According to M11, orthorhombic C₇Br₉N (Fdd2, orthorhombic) has a theoretical band gap of 8.59 eV.
At the HSE06+D3 level, CO2-III (Cmce) shows a theoretical band gap of 8.33 eV.